Calculated properties

* BiSbTe3 in P2/m, interstitial Li, an ordered alloy: DD-RSH-CAM + a hydrogenic model with r2SCAN's band mass (remark: an unsure finite-size correction; a lower state may be missing; spin-orbit coupling matters here, and is left out; this method missed its lab check) (+/0) CTL above the VBM 0.47 eV, donor ionization energy (+/0) 0.00 eV
* 4H-silicon carbide, complex of a missing Si atom and a Mg-for-Si substitution, on the hexagonal site of Si and the quasi-cubic site of Si, net spin 2 μB at charge -2 and 3 μB at charge -3: DD-r2SCAN (remark: the same atoms are lower as another defect; the spin is unsure; may be a broken-symmetry spin state; the pair isn't bound at some charges) (2-/3-) CTL above the VBM 2.33 eV, (2-/3-) CTL below the CBM 1.17 eV
* alpha-quartz silica, complex of a Sn-for-Si substitution and a F-for-O substitution, in its lowest form at each charge: DD-r2SCAN (remark: not checked against measurements) (+/0) CTL above the VBM 5.54 eV, pressure coefficient of ε(+1/0) − EV 160 meV/GPa, shift per unit pressure of the (+1/0) trap depth measured from the conduction band edge, EC − ET -31 meV/GPa
* B1 magnesium oxide, complex of a Li-for-Mg substitution and an Al-for-Mg substitution, in its lowest form at each charge: DD-r2SCAN (remark: not checked against measurements) (+/0) CTL above the VBM 1.07 eV, pressure coefficient of ε(+1/0) − EV -11 meV/GPa, shift per unit pressure of the (+1/0) trap depth measured from the conduction band edge, EC − ET 76 meV/GPa